{"compound": "ferric arsenate", "space_group": "Pnma", "method": "r²SCAN+U+rVV10", "compression modulus [GPa]": 59}
{"compound": "ZrV17B36", "space_group": "P6/mmm", "system": "(10-11) facet", "method": "DFT (r2SCAN)", "surface energy per unit area [J m⁻²]": 2.59}
{"compound": "Rb31BaLaTi7O32", "space_group": "P1", "method": "r²SCANh", "volume [Å^3/atom]": 21.8}
{"compound": "Sr5Pt9P7", "space_group": "P-6", "system": "(12-31) facet, another cut", "method": "r²SCAN+rVV10", "surface energy per unit area [J m⁻²]": 1.04}
{"compound": "Li2Cr2O7", "space_group": "P-1", "method": "r²SCAN+rVV10", "volume [Å^3/atom]": 11.2}
{"compound": "ScHf2In2N2", "space_group": "P-3m1", "system": "no spin", "method": "DFT (r2SCAN)", "shear modulus of elasticity [GPa]": 81.6, "Young's modulus [GPa]": 205}
{"compound": "KScIr5Ge2", "space_group": "P4/mmm", "method": "DFT (r2SCAN)", "crystallographic density Dx [g/cm³]": 11.77, "formation energy with respect to competing phases [meV atom⁻¹]": 103, "atomization energy per atom [eV atom⁻¹]": 5.79, "electronic DOS g(EF) [per eV per atom]": 0.38}
{"compound": "AlTe", "space_group": "C2/m", "method": "DD-RSH-CAM with spin-orbit coupling", "calculated excess of the smallest direct bandgap over the fundamental bandgap at the DD-RSH-CAM level [eV]": 0.11}